Calculated properties

- the gas-phase abstraction Si(CH3)3(N(CH3)2) + F → Si(CH3)3(N(CH2)(CH3)) + HF: PBE0-D3(BJ) on a saddle from the learned potential OrbMol-v2 (remark: not checked against measurements; DFT didn't confirm this saddle) saddle-point electronic energy relative to the reactant asymptote on the doublet potential energy surface -16.1 kJ mol⁻¹
- bimolecular gas-phase addition step H$_2$S + RuO$_4$ → RuO$_3$(OH)(SH): PW6B95-D3(BJ) on a saddle from the learned potential OrbMol-v2 (remark: not checked against measurements; DFT didn't confirm this saddle) singlet TS electronic energy with respect to the isolated reactants 100.1 kJ mol⁻¹
- the gas-phase ligand exchange TaBr5 + TiCl4 → TaBr4Cl + TiBrCl3: PBE0-D3(BJ) on a saddle from the learned potential OrbMol-v2 (remark: not checked against measurements; DFT didn't confirm this saddle) electronic energy of the transition structure in step 1 of the 2-step singlet mechanism referenced to the isolated reactants -20.8 kJ mol⁻¹
- the gas-phase silylation ZrF4 + Si2Cl6 → Zr(SiCl3)F3 + SiCl3F: PW6B95-D3(BJ) on a saddle from the learned potential OrbMol-v2 (remark: not checked against measurements; DFT didn't confirm this saddle) singlet TS electronic energy with respect to the isolated reactants 139.5 kJ mol⁻¹